Simulation summary

compound; system; functional; remark; NN distance around Ca [Å]
interstitial Ca in amorphous Al2O3; charge +2 e, most stable site in each amorphous cell, cell-averaged; r2SCAN; "this method missed its lab check; a learned potential made the glass"; 2.24